Computed values

crystal	symmetry	functional	calculated band-gap energy [eV]
rhombohedral Ba32OTe31	R3m, #160	HSE	2.35
tetragonal Ta35AgTe5Se5	I4, #79	r²SCAN+rVV10	0.00
monoclinic RbKNaGaCl6	P21, #4	HSE	5.11
BaBi2Te2O12	P-3	r²SCAN+rVV10	1.84